Formula; Case; Method; Remark; Result
H/Si(001)-(2×1) (fully covered apart from the reacting sites); "band of the symmetric stretch of H bonded to B and Si (mixed with the antisymmetric stretch of H bonded to B and Si; one mode per cell) at the reacting site after the step B2H6(g) → BH3* + BH3(g) (at the two atoms of one dimer (bare Si and bare Ge)), cell area 2.4 nm²"; GGA-PBEsol; "not checked against measurements; the product may have lower forms"; IR band intensity per simulation cell (electric field along the surface normal) 2.4 km/mol
gas-phase abstraction Cu(iPr-amd) + CH3 → Cu(CH3CH(CH2)NC(CH3)NCH(CH3)CH3) + CH4; iPr-amd: N,N'-diisopropylacetamidinate; transition-state theory with Eckart tunneling on PBE0-D3(BJ)//ωB97X-D3(BJ); "not checked against measurements; the pair may be trapped as a complex"; "log10 k_HPL at 100 °C (k in cm³/molecule/s) -15.7; log10 k_HPL at 200 °C (k in cm³/molecule/s) -15.5; log10 k_HPL at 300 °C (k in cm³/molecule/s) -15.2; log10 k_HPL at 400 °C (k in cm³/molecule/s) -15.0"